Calculated properties

| formula | space group | theory | result |
|---|---|---|---|
| double perovskite InCs2SbCl6 | - | HSEsol | volume per atom 34 Å³ per atom |
| Fe3Mn2F15 | C2/c | r²SCAN | volumetric mass density 3.76 g/cm³; energy above the convex hull of competing phases 18 meV/atom; cohesion energy 4.37 eV/atom |
| CuBO3 | R-3c | r2SCAN+U | largest atom-resolved magnetic moment 0.99 μB; magnetization 0.00 T; lowest energy among non-FM spin configurations, referenced to FM -143 meV per magnetic atom |
| Sc5Nb3Fe6Be9Al | R3m | r²SCAN | volume per atom 13 Å³ per atom |